Simulation summary

formula & space group & system & functional & magnetic moment [μB/atom] & expt. \\
\hline
Ti2SnN & - & (11-20) film, about 8 Å thick (on the ordered crystal's own axes), with Ge for the outermost Sn & PBEsol & 0.02 & - \\
Rb2RuCl5Br & I4mm & - & r²SCAN & 0.22 & - \\
Fe3Ge2 & R-3m & - & PBEsol & 0.97 & Fe1.5Ge (alloy, Ni2In type, P63/mmc): saturation moment per atom 0.84 μB \\
WRu2Si (tungsten ruthenium silicide) & - & (110) slab, ≈8-Å-thick layer with the outermost Ru substituted by Fe, indices in the ordered crystal's lattice basis & optPBE-vdW & 0.31 & - \\
CoFCl & P2_1/m & freestanding sheet, 2-layer & mTASK & 1.00 & - \\
Pd-Ni compound Pd2Ni & - & (001) slab, approximately 12 Å thick, {110} in cubic notation & LDA & 0.50 & - \\
MnHfF6 (manganese hafnium fluoride) & R-3 & (10-10) facet, t_film = 6.7 Å & HSE06 & 0.62 & - \\
W-Co-Al compound WCo4Al & P-3m1 & (10-10) facet, t_film = 12.0 Å & PBEsol & 0.45 & - \\
Mg3Hf2TiN6 & - & (100) film, about 13 Å thick (on the ordered crystal's own axes), with Mn for the outermost Mg & r²SCAN & 0.37 & - \\
CoAl2TeO8 & Cmmm & (100) facet, t_film = 9.2 Å & PBEsol & 0.09 & - \\
Mn-Rh-Pt compound Mn3Rh2Pt & P-3m1 & (10-10) facet, t_film = 11.1 Å & vdW-DF2 & 2.14 & - \\
Co-Al compound Co2Al3 & I4/mmm & (101) facet, t_film = 8.6 Å & HISS & 0.41 & - \\